With DFT-r2SCAN, we obtain for an N dangling bond with three Ga back bonds close to the interface of Al2O3 on (0001) GaN (1.1 Å into the GaN from interface 2, the N face, (000-1), of GaN against Al2O3, total charge +1, reaction: among the atoms of N-H + H on an anion, a step that breaks N-H and O-H and forms N-H, Al-O and O-H) (remark: one path at one site in one model; not checked against measurements) a final-state energy EFS measured from the separated neutral dangling bond, gas-phase H2 and hole at the top of the GaN valence band of -4.10 eV.
With ωB97M-V//ωB97X-D3(BJ), we obtain for the reaction ReO2Cl(g) → ReO2(g) + Cl(g) (remark: not checked against measurements) a bond strength (BDE, 0 K) of 4.78 eV.
With r2SCAN-D4//ωB97X-D3(BJ), we obtain for the removal of SH from gaseous Sb(SH)2 to leave Sb(SH) (remark: not checked against measurements) a bond strength (BDE, 0 K) of 2.45 eV.
With transition-state theory on r2SCAN+rVV10, we obtain for the reaction H* + H* → H2(g) (recombinative desorption) at the two atoms of one dimer (Ge-H and Sn-H) on Ge(001)-(2×1)-H surface (2.56 nm² surface cell) (remark: this method missed its lab check on barriers; a higher saddle may lie on the way; the surface rearranged as it relaxed) a log10 k (k in s⁻¹) at 300 °C of -1.9, a log10 k (k in s⁻¹) at 400 °C of 0.4 and a log10 k (k in s⁻¹) at 500 °C of 2.1.
Calculations on the reaction Ta(NtBu)(NMe2)3 → Ta(NMe2)3* + NtBu* (Ta(NtBu)(NMe2)3 = (tert-butylimido)tris(dimethylamido)tantalum) on bare Ru(0001) (1.01 nm² cell, gas at 10 Pa) with transition-state theory on rev-vdW-DF2//r2SCAN+rVV10 (remark: this method missed its lab check on sticking probabilities; crowded by its periodic images; the product can fall back, so it assumes a further step that takes 1 s; with estimated vibrations) yield a log10 of the net turnover frequency in s⁻¹ at 150 °C, neglecting competing reactions of -0.4, a log10 of the net turnover frequency in s⁻¹ at 250 °C, neglecting competing reactions of -0.1, a log10 of the net turnover frequency in s⁻¹ at 350 °C, neglecting competing reactions of 0.0 and a log10 of the net turnover frequency in s⁻¹ at 450 °C, neglecting competing reactions of 0.2.
With r2SCAN+rVV10 on rev-vdW-DF2 geometries, we obtain for an ordered monolayer of the sulfonic acid C8H18O3S (R-SO3H → RSO3* + ½ H2, R = octyl) on unmodified tungsten (110) (Γ = 4.72 molecules nm⁻², 1/cell) (remark: this kind of calculation missed its lab check; such changes were mostly too negative) a ΔΦ of -3.60 eV.
With B3LYP-D4/C-PCM, we obtain for the third transition state in the aqueous cleavage of the Si-N bond of Si(NHSiH3)2F-NHSiH3 (a cluster model of silicon nitride) by water (helped by F⁻) (3 further explicit waters, etchant at 1 mol/L, associative path; at this point: Si-N breaks) a r(Si–N_leaving) of 2.498 Å and a magnitude of the imaginary vibrational frequency of 111 cm-1.
With r2SCAN with half a core hole, we obtain for an O atom (neighbours Ga at 1.83 Å (which has 4 O), Zn at 1.98 Å (5 O), In at 2.04 Å (5 O)) in amorphous InGaZnO4 (a-InGaZnO4) (undefected host, quenched structure no. 3, broadening width 1 eV, energies corrected to reproduce the experimental peak in ZnO) (remark: not checked against measurements; a learned potential made the glass) a σ_peak (O K-edge absorption, 1st of 3 peaks) of 0.93 Mb, a σ_peak (O K-edge, 2nd of 3 peaks) of 1.06 Mb and a photoabsorption cross-section σ at the 3rd of 3 O K-edge peaks of 0.43 Mb.